First-principles data

one-shot HSE06 on r²SCAN+rVV10 orbitals and geometries predicts that an isolated slab with 5 metal-atom layers built from bulk P21/c HfO2 in the (-111) orientation (-1.5% in-plane biaxial strain, unpassivated) (remark: this method missed its lab check; the k-mesh can miss a band edge) has an ionization energy (IE) from the bulk VBM to the mean vacuum level of the two faces of 8.18 eV.

r²SCAN+rVV10 gives a substrate-free ZrO2 film with a thickness of 8 cation layers, cut parallel to the (100) plane of the polar Pca21 crystal (bulk polarization along c, pristine surfaces) (remark: the same calculation in HSE06 missed its lab check; the k-mesh can miss a band edge) an ionization energy (IE) from the bulk VBM to the mean vacuum level of the two faces of 7.79 eV.

one-shot HSE06 on r²SCAN+rVV10 orbitals and geometries predicts that a free-standing (001) film of 6 cation layers cut from polar orthorhombic (Pca21) Hf0.5Zr0.5O2 (polar axis c, Hf and Zr in alternate planes, with 1 × (Cl⁻ added on the positive face and H⁺ added on the negative face) per 26 Å² cell) (remark: this method missed its lab check; sensitive to the arrangement of H; the k-mesh can miss a band edge) has an IE from the bulk valence band edge (P⁺ face) of 7.95 eV and an ionisation energy I from bulk Ev at the surface with negative bound charge of 7.53 eV.

r²SCAN+rVV10 gives the 4-cation-layer free-standing (001) slab of α-PbO2-structured TiO2 (Pbcn) (indices in the a, b, c = 4.5, 5.5, 4.9 Å setting, adsorbate-free) (remark: not checked against measurements; the k-mesh can miss a band edge) a mean ionization potential (IP) of the top and bottom surfaces of 7.30 eV, an electron affinity averaged over both surfaces of 4.35 eV and a calculated bandgap energy (counting any surface states) of 2.95 eV.